First-principles data

| Compound | Symmetry | Case | Theory | Remark | Result | expt. |
|---|---|---|---|---|---|---|
| Pb3Ge3S2Se2Te2 | Cm, No. 8 | - | hybrid DFT (HSE06) | - | electron effective mass m* 0.29 m_0 | - |
| Cs2CdHgSb2 | P-6m2 | - | DFT-PBEsol | - | atomic volume 39.3 Å^3/atom | - |
| Ni2In-type magnesium stannide | P63/mmc, No. 194 | - | r2SCAN+rVV10 | - | E_form -0.02 eV per atom | Mg2Sn (Fm-3m): formation enthalpy = -78.4 kJ/mol |
| Ca2SnSe2S | Imm2, No. 44 | +2.25% biaxial strain parallel to (001) | rSCAN | - | atomic volume 26.6 Å^3/atom | - |
| ScZrRuCo | P4mm | -1.2% biaxial strain in the (100) plane | DFT (r2SCAN) | - | DOS near EF (about ±0.2 eV) 0.408 states/eV per atom; E_strain 4.979 meV atom⁻¹; mean in-plane stress σ∥ (positive = tensile) -4.104 GPa | - |
| K2Li4PSb | Pmm2 | - | HISS | - | calculated Eg 1.59 eV | - |
| SrLa2S2F4 | I4/mmm, No. 139 | -1% biaxial strain parallel to (001) | GW (G0W0@HSE06) | - | calculated direct band gap 3.547 eV | - |
| ZrFeIrIn | F-43m, No. 216 | at the lattice parameters of TiFeIrIn | DFT (r2SCAN) | - | DOS near EF (about ±0.2 eV) 0.117 states/eV per atom; highest spin moment of any atom 0.000 μ_B | - |
| Ta2VSi2Ge | Cmmm, No. 65 | - | DFT (r2SCAN) | without LO-TO splitting | maximum zone-center phonon frequency (no LO-TO splitting) 424 cm^-1 | - |
| Ta5Pb | Cmmm, No. 65 | - | DFT (r2SCAN) | - | calculated Eg 0.00 eV | - |
| MgSeO4 | I-4 | - | hybrid DFT (HSE06) | - | calculated Eg 6.27 eV | - |
| Ti2AlSi | P4/mmm, No. 123 | - | N12 | without LO-TO splitting | maximum zone-center phonon frequency (no LO-TO splitting) 389 cm^-1 | - |
| Rb2CaCl2I2 | I4/mmm, No. 139 | +1% biaxial strain parallel to (001) | DFT (r2SCAN) | without LO-TO splitting | maximum zone-center phonon frequency (no LO-TO splitting) 258 cm^-1 | - |
| Zn4SeTe3 | R3m | - | DFT (r2SCAN) | - | calculated direct band gap 1.144 eV | - |
| MnIn2 | P4/mmm | - | PET-OMat-S (machine-learned potential) | - | E_form 0.08 eV per atom | - |
| LaPdZnGa2 | I-4m2, No. 119 | - | DFT-PBEsol | - | c-axis resistivity–mean free path product 10.70 10⁻¹⁶ Ω m² | - |